crystal & symmetry & functional & remark & energy of mixing from BaCa2P2 and SrCa2P2 in the P-3m1 structure [meV/atom] \\
\hline
BaSrCa$_{4}$P$_{4}$ & C2/m & DFT (LDA) & doubtful: it includes the strain energy of another functional's geometry & 5.899 \\